DFT-r2SCAN run on RhCa₂O₄ in I4/mmm (remark: doubtful: two programs disagree under PBEsol) finished: V/N = 12.6 A^3/atom